a-InGaZnO (In:Ga:Zn = 4:1:1), O atom (bonded to 2 In and 1 Ga; 3.33 Å from the defect) at interstitial H (charge -1; as H on metal; nearest metals Ga at 1.6 Å, In at 2.8 Å, In at 3.1 Å, In at 3.3 Å and Ga at 3.3 Å) | r2SCAN (remark: not checked against measurements; a learned potential made the glass; usually not the lowest form at this charge; without the cell's charged background, about 0.2 eV higher per unit of positive charge; with the core hole its sign may differ) | ΔEB(O 1s, initial state) with respect to the pristine-film O average: -0.58 eV | O 1s binding energy shift in the initial-state approximation, relative to the same atom without the defect: -0.36 eV